Calculated properties

Formula	Space group	System	Method	Remark	Result
wurtzite GaN	P6_3mc	Ca_Ga–Si_Ga, charge +1, spin 1/2, about C1 symmetry, nucleus: Ga with 4 N at 1.92 to 1.96 Å, 1.96 Å from the atom with the most spin	r2SCAN on HSE06 geometries	-	CQ(⁶⁹Ga) 18.0 MHz; local spin population from Voronoi analysis -0.008 electrons
monoclinic Ga2O3	-	Li_Ga–Ti_Ga, charge 0, spin 1/2, on the Ga site with 4 O at a mean 1.84 Å and the Ga site with 6 O at a mean 2.00 Å, about C1 symmetry, nucleus: Ga with 4 O at 1.82 to 1.86 Å, 3.3 Å from the atom with the most spin	hybrid DFT (HSE06)	-	CQ(⁶⁹Ga) 16.5 MHz; quadrupolar asymmetry parameter ηQ 0.59; local spin population from Voronoi analysis -0.002 electrons; PAW-sphere s spin population of the atom -0.001 electrons; net p-electron spin within the atom's projector augmented-wave sphere -0.002 electrons; atomic d spin population ρd (PAW sphere) 0.001 electrons
corundum (Al2O3)	-	Ga_Al–Mg_Al, charge +2, spin 3/2, about C1 symmetry, nucleus: Ga with 6 O at 1.87 to 2.08 Å, part of the defect, 4.92 Å from the atom with the most spin	PBEsol on HSE06 geometries	the sign means little, as η is near 1	CQ(⁶⁹Ga) 12.2 MHz
InGaZnO4	P2/m	W on In's site next to Zn on Ga's site, Ga and Zn ordered in rows, charge 0, spin 1, on the In site with 6 O at a mean 2.19 Å, about Cs symmetry, nucleus: Ga with 5 O at 1.86 to 2.16 Å, 3.6 Å from the atom with the most spin	r2SCAN on HSE06 geometries	sensitive to the k-mesh	CQ(⁶⁹Ga) 14.3 MHz; local spin population from Voronoi analysis 0.001 electrons